Simulation summary

Sc2Ti5O13 (space group C2/c) by HSE06 hybrid DFT -> calculated direct gap E_g^dir 4.27 eV
Th2GeO6 (space group Ccce) by HSE06 hybrid DFT -> calculated direct gap E_g^dir 6.15 eV, mass per unit volume 8.82 g/cc, formation energy ΔE_cp relative to the most competing phases 33 meV/atom